Calculated properties

| Formula | Space group | Method | Result |
|---|---|---|---|
| Cu3HfO5 | P21 | r²SCAN | computed E_gap 0.64 eV |
| SiS2 | P42/nmc | vdW-DF-cx | total magnetic moment per atom 0.00 μB/atom |
| Cr2Cd2C | P-3m1 | PBEsol | compression modulus 134 GPa |
| rhombohedral PbZrO3 | R3c | r²SCAN | formation energy per atom -2.71 eV per atom |